First-principles data

DFT (r2SCAN) run on AgCo₂AlTe₄ (No. 121) (remark: not the ground state; doubtful) finished: mass per unit volume = 6.052 g cm⁻³, average nearest-neighbor distance ⟨dNN⟩ = 2.519 Å, cell length a = 6.022 Å, lattice constant c = 11.55 Å, mean bond length between the Co site and its 4 nearest neighbours = 2.459 Å
DFT (r2SCAN) run on Y₂Si₂O₇ (No. 227) finished: mass per unit volume = 5.166 g cm⁻³, average nearest-neighbor distance ⟨dNN⟩ = 1.896 Å, cell length a = 9.618 Å, mean bond length between the Y site and its 2 nearest neighbours = 2.082 Å; vs experiment: Y2Si2O7 (phase not stated): density = 4.06 g/cm³
DFT (PBEsol) run on ZnAlSbSe (R3m) finished: mass per unit volume = 4.687 g cm⁻³, average nearest-neighbor distance ⟨dNN⟩ = 2.508 Å, cell length a = 4.209 Å, lattice constant c = 20.31 Å, mean bond length between the Zn site and its 4 nearest neighbours = 2.564 Å
DFT (r2SCAN) run on MgHf₂N (No. 166), starting from the C2/m structure finished: mass per unit volume = 9.626 g cm⁻³, average nearest-neighbor distance ⟨dNN⟩ = 2.466 Å, cell length a = 3.212 Å, lattice constant c = 22.89 Å, min. NN distance for Mg = 3.176 Å
DFT (r2SCAN) run on BaHgGe (No. 194) finished: mass per unit volume = 7.467 g cm⁻³, average nearest-neighbor distance ⟨dNN⟩ = 3.016 Å, cell length a = 4.707 Å, lattice constant c = 9.514 Å, mean bond length between the Ge site and its 3 nearest neighbours = 2.718 Å
DFT (r2SCAN) run on Zn2InP2 (I4/mmm) finished: mass per unit volume = 5.178 g cm⁻³, average nearest-neighbor distance ⟨dNN⟩ = 2.607 Å, cell length a = 3.808 Å, lattice constant c = 13.60 Å, mean bond length between the P site and its 4 nearest neighbours = 2.438 Å
hybrid DFT (HSE06) run on MgGa2Se3Te (C2) finished: mass per unit volume = 4.575 g cm⁻³, average nearest-neighbor distance ⟨dNN⟩ = 2.478 Å, cell length a = 8.236 Å, b-axis length = 11.08 Å, lattice constant c = 8.408 Å, β (conventional cell) = 90.92 deg
DFT (r2SCAN) run on KPbTa₂O₆ (No. 225), under uniaxial strain of -1% in the [110] direction finished: mass per unit volume = 8.995 g cm⁻³, average nearest-neighbor distance ⟨dNN⟩ = 2.171 Å, smallest first-neighbour distance of lead = 2.818 Å, longest center-to-vertex distance in the Pb coordination polyhedron = 2.862 Å, average lateral strain = 0.327 %
rVV10 run on C12H32N2Se9 (C2) finished: mass per unit volume = 2.166 g cm⁻³, average nearest-neighbor distance ⟨dNN⟩ = 1.246 Å, cell length a = 13.73 Å, b-axis length = 8.104 Å, lattice constant c = 13.07 Å, β (conventional cell) = 105.3 deg
DFT (r2SCAN) run on SrCaCuP₂ (No. 36) finished: mass per unit volume = 3.714 g cm⁻³, average nearest-neighbor distance ⟨dNN⟩ = 2.601 Å, cell length a = 4.127 Å, b-axis length = 15.77 Å, lattice constant c = 6.958 Å, mean bond length between the Cu site and its 4 nearest neighbours = 2.443 Å
r2SCAN+rVV10 run on GeSb₂S₄ (No. 160) finished: mass per unit volume = 4.529 g cm⁻³, average nearest-neighbor distance ⟨dNN⟩ = 2.640 Å, cell length a = 3.835 Å, lattice constant c = 38.37 Å, min. NN distance for Ge = 2.502 Å
DFT (r2SCAN) run on Cu2ZnGeTe4 (Aem2) finished: mass per unit volume = 5.870 g cm⁻³, average nearest-neighbor distance ⟨dNN⟩ = 2.566 Å, cell length a = 8.521 Å, b-axis length = 8.614 Å, lattice constant c = 11.96 Å; vs experiment: Cu2ZnGeTe4 (stannite, I-42m): density = 6.067 g/cm³ (300 K, X-ray)